According to r2SCAN-D4//ωB97X-D3(BJ), the gas-phase dissociative electron attachment e⁻ + c-C3H6 → C3H5 (SMILES [CH]1CC1) + H⁻ (parent molecule: cyclopropane) (remark: not checked against measurements) has a thermochemical onset at 0 K of 3.69 eV.
According to PBE0-D3(BJ)//ωB97X-D3(BJ), the PF3⁺ + IrH(PF3)2 + 2e⁻ fragmentation channel of gas-phase IrH(PF3)3 under electron impact (remark: not checked against measurements) has a thermochemical onset at 0 K of 13.44 eV.
According to PBE0-D3(BJ)//ωB97X-D3(BJ), the gas-phase dissociative ionization e⁻ + Ru(Me-amd)2(CO) → Ru(Me-amd)(CO)⁺ + Me-amd + 2 e⁻ (Me-amd: N,N'-dimethylacetamidinato) (remark: not checked against measurements) has a thermochemical onset at 0 K of 9.94 eV.
According to r2SCAN-D4//ωB97X-D3(BJ), gas-phase dissociative attachment (e + BCl2(OSiH3) → SiH3O⁻ + BCl2) (remark: not checked against measurements) has a thermochemical onset at 0 K of 2.97 eV.
At the ωB97M-V//ωB97X-D3(BJ) level, the electron-induced heterolytic cleavage N2H2 → N2H⁺ + H⁻ in the gas phase (parent molecule: diazene) (remark: not checked against measurements) shows a thermochemical onset at 0 K of 10.14 eV.
According to PBE0-D3(BJ)//ωB97X-D3(BJ), the gas-phase ion-pair formation e⁻ + TiHF2 → TiHF⁺ + F⁻ + e⁻ (remark: not checked against measurements) has a thermochemical onset at 0 K of 10.67 eV.
According to ωB97M-V//ωB97X-D3(BJ), the gas-phase dissociative ionization e⁻ + MoCl2(OH) → MoCl2 + OH⁺ + 2 e⁻ (remark: not checked against measurements) has a thermochemical onset at 0 K of 17.23 eV.
According to B2GP-PLYP-D3(BJ)//ωB97X-D3(BJ), the gas-phase dissociative electron attachment e⁻ + Zn(OMe) → Zn + OCH3⁻ (remark: not checked against measurements) has a thermochemical onset at 0 K of -0.31 eV.